Computed values

The (0001) surface of 1T-HfSe2 (P-3m1) (ending in Se over Hf) was studied in r2SCAN+rVV10, where its specific surface energy equals 0.16 J m⁻². Within DFT (r2SCAN), the (001) surface of Na2SrMg(PO4)2 (C2/c) (ending in half a plane of Sr over O) is found to have a specific surface energy of 0.89 J m⁻².